DFT results

N on O's site near the interface of amorphous Al2O3 on amorphous InGaZnO4, 6.6 Å into the amorphous InGaZnO4 from interface 2; r2SCAN (remark: one site in one model; one charge is only metastable; the glass itself may hold the carrier; includes a wider rearrangement of the stack; an unsure charge correction; the same calculation in HSE06 missed its lab check); defect level (+4/+3) above E$_{V}$ of a-InGaZnO$_{4}$ 1.77 eV
an O vacancy with added H near the interface of amorphous SiO2 on amorphous InGaZnO4, 5.6 Å into the amorphous SiO2 from interface 2; HISS (remark: one site in one model; one charge is only metastable; the same calculation in HSE06 missed its lab check); defect level (+1/0) above E$_{V}$ of a-InGaZnO$_{4}$ 4.32 eV